First-principles data

[SCAN] rock-salt TlCl (space group Fm-3m): calculated direct gap E_g,dir = 2.617 eV; vs experiment: TlCl (CsCl structure, Pm-3m): smallest direct gap 3.41 eV (4.2 K, X6+ to X6-)
[GGA-PBEsol] matlockite PbFCl, under biaxial strain of -2% in the (100) plane: frequency of the lowest Γ-point optical mode (negative values denote imaginary frequencies) = 45.40 cm^-1, relative permittivity ε_r (electronic contribution, averaged over directions) = 4.854, directionally averaged long-wavelength refractive index = 2.203; vs experiment: unstrained PbFCl (P4/nmm): refractive index 2.15 (single crystal, at 420 nm)
[GGA-PBEsol] CuAuZn2Ge2 (space group R3m), uniaxially strained by -3% along [0001], zero transverse strain: mean nearest-neighbour (NN) spacing = 2.455 Å, d_min(Ge–first shell) = 2.386 Å, longest Ge bond length in the first coordination shell = 3.040 Å
[GGA-PBEsol] KAsCO (space group R3m): calculated band gap = 2.8 eV
[r2SCAN meta-GGA] Au3Cu3In2 (space group Amm2): calculated band gap = 0.0 eV
[PET-OMat-S (machine-learned potential)] LaAg2 (space group P6/mmm): average volume per atom = 25 Å3/atom
[GGA-PBEsol] double perovskite La2CrFeO6 (space group R-3), +3% uniaxial strain along [1-100]: average volume per atom = 12 Å3/atom
[GGA-PBE] NbP (space group I4_1md), (100) biaxial strain, ε_∥ = -4.5%, ε_⊥ = 0: total energy per atom referenced to zero strain = 95.20 meV per atom, average in-plane stress (tensile positive) = -23.11 GPa
[SevenNet-0 (machine-learned potential)] Mn3CuZn4 (space group Im-3m), under biaxial strain of -1% in the (111) plane: total energy per atom referenced to zero strain = 1.355 meV per atom, average in-plane stress (tensile positive) = -1.533 GPa
[MACE-MPA-0 (machine-learned potential)] Ni3Au3Sn2 (space group Pm), under biaxial strain of +0.5% in the (001) plane: average volume per atom = 16 Å3/atom
[r2SCAN meta-GGA] LaScAl2O6 (space group I-42m), external pressure of 1.5 GPa: effective mass of electrons = 1.30 m_e
[GGA-PBEsol] TiMoSe3Te, sheet (remark: doubtful): vacuum work function = 5.6 eV
[PBE0@PBE] 14H-SiC: calculated band gap = 3.4 eV; vs experiment: SiC (4H, P63mc): band gap 3.26 eV (below 5 K)
[PBE+U] Ge3SnTi2O9 (space group P4/mmm): effective mass of electrons = 0.30 m_e
[PBEsol+D3] BiSbTe3, two-dimensional structure, in-plane strain: +3%, biaxial (remark: doubtful): CBM depth below vacuum = 4.8 eV
[r2SCAN meta-GGA] Ru4GeSi (space group P-6m2), in the Ni4GeSi lattice: density of electronic states g(E) within roughly 0.2 eV on either side of the Fermi level = 1.000 states/eV per atom